Q: What does hybrid DFT (HSE06) give for alpha-MoB2 in P6/mmm (-3% biaxial strain in the (11-20) plane)?
A: The electronic density of states near the Fermi level (within about 0.2 eV) is 0.369 states/eV per atom, the average electron speed at the Fermi level is 8.282 10⁵ m/s, the strain-induced change in total energy is 34.69 meV per atom and the mean in-plane normal stress in the tension-positive convention is -22.23 GPa.

Q: What does PBE0 give for Cu3K2RbP2 in R-3m (+2.25% uniaxial strain along [11-20], other dimensions held)?
A: The calculated E$_{gap}$ is 2.8 eV.

Q: What does PET-OMat-S (machine-learned potential) give for Zr$_{3}$NbAl$_{2}$C$_{2}$ in P3m1, trigonal (under biaxial strain of +2% in the (0001) plane, other dimensions fixed)?
A: The strain-induced change in total energy is 13.02 meV per atom and the mean in-plane normal stress in the tension-positive convention is 5.993 GPa.

Task: estimate the DFT (PBEsol) result for Sn$_{2}$Hg$_{2}$ZnSe$_{5}$ in I$\bar{4}$m2, tetragonal (remark: doubtful: the gap is so narrow that the bands may be inverted).
Answer: CBM effective mass 0.36 m0

Task: estimate the rev-vdW-DF2 result for antimony selenide iodide (SbSeI) in Pnma, orthorhombic (under biaxial strain of +2.25% in the (001) plane, other dimensions fixed).
Answer: strain-induced change in total energy 4.403 meV per atom and mean in-plane normal stress in the tension-positive convention 0.955 GPa

Q: What does DFT (PBEsol) give for InGaSb$_{2}$ in P3m1, trigonal (remark: without LO-TO splitting)?
A: The highest optical phonon frequency at Γ is 205 cm⁻¹.

Task: estimate the DFT (LDA) result for Ag$_{8}$Ge in I4/mmm, tetragonal.
Answer: electronic density of states near the Fermi level (within about 0.2 eV) 0.236 states/eV per atom

Q: What does HSE12 give for C$_{10}$H$_{8}$As$_{3}$O$_{6}$Nb in C2, monoclinic?
A: The calculated minimum vertical band gap is 2.816 eV.